According to ωB97X-D3(BJ), gaseous As4⁻ (doublet, anion of: tetraarsenic) has a least positive Hirshfeld charge on one As atom of -0.33 e, a most positive Hirshfeld charge on one As atom of -0.17 e, a lowest Hirshfeld spin population on one As atom of 0.02 and a highest Hirshfeld spin population on one As atom of 0.48.